Calculated properties

We ran PBEsol on HSE06 geometries on the Mn_i–B_Si complex in diamond cubic Si (charge +1, spin 5/2, about C3v symmetry, nucleus: Si with 1 B at 2.09 Å and 3 Si at 2.39 Å, 4.3 Å from the atom with the most spin) (remark: the isotropic part lacks core polarization) and found that its ²⁹Si isotropic hyperfine coupling constant is -6.39 MHz and its axial spin-dipolar term b of the ²⁹Si A-tensor (A∥ = a_iso + 2b) is -0.67 MHz.